Computed values

Crystal & Space group & Case & Method & Result \\
\hline
tetragonal Ru₂YGeP & I4mm, #107 & - & r2SCAN meta-GGA & ΔEf -0.98 eV/atom \\
rhombohedral TiSi₄C₅ & R3m, #160 & +2% uniaxial strain parallel to [11̄00] & r2SCAN meta-GGA & cell length c 38.46 Å; ρ_calc 3.319 g/cm3; mean nearest-neighbour distance 1.901 Å; d_min(Si–first shell) 1.858 Å; first-shell Si bond distance (max.) 1.932 Å; mean transverse normal strain -0.339 % \\
In2PSb & P-4m2 & at 3 GPa & HSE06 hybrid DFT & near-Fermi-level density of states (DOS, window half-width ≈ 0.2 eV) 0.333 states/eV per atom; average vF 11.38 10⁵ m/s \\
Cd2AlBiO6 & R3 & - & r2SCAN meta-GGA & computed VBM–CBM gap 0.87 eV \\